Formula	System	Theory	Remark	Activation barrier from the separately adsorbed reactants [eV]
reaction Rh(acac)(cod)* + O* → Rh(cod)* + CH3C(O)2CHC(CH3)O* on Rh(111) precovered with 7.6 O per nm²	1.57 nm² cell, acac: acetylacetonate, cod: 1,5-cyclooctadiene	RPBE//rev-vdW-DF2	the layer rearranges into a higher form than its reference, and a lower one may exist; the layer has a lower arrangement that the search missed; the barrier may be too high, as the path starts above the reactants' lowest state; the search may have missed a lower arrangement of the layer; the barrier may be too low, as DFT didn't follow the whole path; DFT didn't follow the whole path	2.12
reaction Ni(tmeda)Cl2* + SiI3* → Ni(tmeda)Cl* + SiClI3* on Ni/Si-terminated NiSi(010) (axes b < a < c)	tmeda: tetramethylethylenediamine	optB88-vdW//rev-vdW-DF2	the same calculation in rev-vdW-DF2 missed its lab check; an adsorbate has partly split; the surface itself rearranges; a reactant or product has no intact minimum; further bonds break past the saddle	0.62